First-principles data

r²SCAN run on CrNb3S6 (P6322, no. 182) finished: modulus of elasticity in shear = 72 GPa, Young's modulus (Y) = 170 GPa
r²SCAN run on Mn2Fe3Al4 (I4/mmm) finished: maximum magnetic moment on an individual atom = 2.93 Bohr magnetons, magnetisation μ0M = 0.00 T, magnitude of the spin polarization at the Fermi level = 0.00 %, energetic preference for ferromagnetism over the lowest-lying alternative ordering = -93 meV per magnetic atom
r²SCAN run on σ-Ta2Al(211) slab (P42/mnm, no. 136) finished: surface energy per unit area = 2.69 J m-2
HSE run on AgGaAl4S8 (P-42m, no. 111) finished: calculated band gap Eg = 3.01 eV
r²SCAN run on CaGe4O9(11-21) slab (P321, no. 150) finished: surface energy per unit area = 0.75 J m-2
r²SCAN run on Mn3PdN antiperovskite finished: maximum magnetic moment on an individual atom = 3.32 Bohr magnetons, magnetisation μ0M = 0.00 T, magnitude of the spin polarization at the Fermi level = 0.00 %, energetic preference for ferromagnetism over the lowest-lying alternative ordering = -104 meV per magnetic atom
HSE run on SrZnFe(PO4)2 (P-1, no. 2), temperature: 300 finished: fractional four-phonon scattering rate Γ4/Γ_tot of heat-carrying phonons at 300 K from the HSE06 Boltzmann transport equation (BTE) = 7.6 %, phonon mean free path at 50% cumulative lattice thermal conductivity at 300 K (BTE, HSE06) = 21.3 nm
r2SCAN with the gap of HSE06, with independent particles run on TeSO5 (P-1, no. 2) finished: optical constant k of the film at 365 nm = 0.00, real part of the film's complex refractive index at 365 nm = 1.99
r²SCAN run on CaCu3Ga2 (P6/mmm, no. 191) finished: ρ_calc = 6.44 g/cc, energy relative to competing phases = 16 meV atom⁻¹, cohesive energy = 3.52 eV/atom, density of states at the Fermi level = 0.36 per eV per atom
Eliashberg theory (on r2SCAN's linear response, with PBEsol's spin-orbit correction) run on Mg3TaIr4 (P4/mmm, no. 123) finished: Sommerfeld coefficient γ (r2SCAN, SOC-corrected where applicable) = 4.31 mJ/(mol K²), superconducting transition temperature from anisotropic Eliashberg theory in r2SCAN, including any correction for spin-orbit coupling = 0.0 K, λep = 0.10, isotropic Eliashberg Tc = 0.0 K, λ⟨ω²⟩ (r2SCAN, with any SOC correction) = 40 meV², r2SCAN logarithmically averaged phonon energy ħω_log, with the spin-orbit coupling correction if any = 15.4 meV
HSE run on In5P3S3 (Pmm2, no. 25) finished: calculated lowest direct bandgap = 1.72 eV, calculated SOC-corrected band gap = 1.72 eV, ρ_calc = 4.29 g/cc, energy relative to competing phases = 20 meV atom⁻¹
r2SCAN+rVV10 run on BaRu4Sn6 (I-42m) finished: formation energy per atom = -0.27 eV/atom